Calculated properties

Q: What does DFT (PBE) give for ordered SnS0.5Te0.5 (Pm)?
A: The calculated lowest direct bandgap is 0.588 eV.

Q: What does HSE06@PBE give for In3Ga2AlN6 (Cm) (+1% uniaxial strain parallel to [001])?
A: The calculated lowest direct bandgap is 1.492 eV.

Task: estimate the hybrid DFT (HSE06) result for Zn3S2Se (P3m1) (under biaxial strain of -4.5% in the (0001) plane).
Answer: calculated lowest direct bandgap 2.563 eV

Task: estimate the GW (G0W0 from PBE) result for cubic HgF2.
Answer: calculated lowest direct bandgap 2.559 eV